Calculated properties

δ-Al3Ni2, Cr_Al defect (6-fold site), 1/18 substitution by DFT-HSE06 => substitution energy E_sub 2.21 eV
(010) TiMo surface (space group Pmmn, #59), film thickness 8.9 Å by BLYP => density of states N(E) averaged over approximately E_F ± 0.2 eV 1.186 states/eV per atom
Sr2PtCu3Ge4 (space group C222, #21), Al_Ge defect (site 3 of 3), 1/12 substitution by r2SCAN+SOC => density of states N(E) averaged over approximately E_F ± 0.4 eV 0.405 states/eV per atom
Ba2Si3Ge (space group Imm2, #44) by DFT (LDA) (remark: doubtful: it includes the strain energy of another functional's geometry) => ΔE_mix vs. P6/mmm BaSi2 and P6/mmm BaGe2 15.01 meV per atom